First-principles data

Q: What does r²SCAN give for the (0001) surface of TlInS2-III [P63/mmc]?
A: The IP is 4.52 eV.

Task: estimate the r2SCAN+rVV10 result for orthorhombic rubidium molybdate (001) [Pnma, orthorhombic].
Answer: IP 5.84 eV

Task: estimate the r²SCAN result for AsPSiZn (010) [Cc, monoclinic].
Answer: IP 5.58 eV

Q: What does r²SCAN give for I2K4O (001) [I4/mmm, tetragonal]?
A: The IP is 3.18 eV.

Task: estimate the r²SCAN result for AlAs3In2 (116) [I-4m2, tetragonal].
Answer: IP 5.29 eV

Q: What does r2SCAN+U give for CuMnO4V (010) [Cmcm, orthorhombic]?
A: The IP is 6.31 eV.

Q: What does r²SCAN give for full-Heusler AuBiSr2 (111)?
A: The IP is 2.91 eV.

Task: estimate the r²SCAN result for the (101) surface of Cd2SnS4 [I-42m].
Answer: IP 6.60 eV

Task: estimate the r²SCAN result for the (010) surface of Sn3WO6 [C2/c].
Answer: IP 5.28 eV

Task: estimate the r²SCAN result for the (11-20) surface of LiCa3RuO6 [R-3c].
Answer: IP 3.77 eV

Task: estimate the r²SCAN result for Ge2Na2O7Sn2 (0001) [P-3, trigonal].
Answer: IP 4.24 eV

Task: estimate the r2SCAN+rVV10 result for BN2Na3 (001) [P21/c, monoclinic].
Answer: IP 2.56 eV

Q: What does r2SCAN+rVV10 give for Al2As4Sr3 (101) [C2/c, monoclinic]?
A: The IP is 4.04 eV.

Task: estimate the r2SCAN+rVV10 result for a (01-12)-oriented surface of HgSiF6 (mercuric hexafluorosilicate) [R-3, rhombohedral].
Answer: IP 9.78 eV

Q: What does r²SCAN give for Hf2O5Pb (110) [Cmmm, orthorhombic]?
A: The IP is 5.77 eV.

Task: estimate the r²SCAN result for monoclinic bismuth scandate (111).
Answer: IP 5.52 eV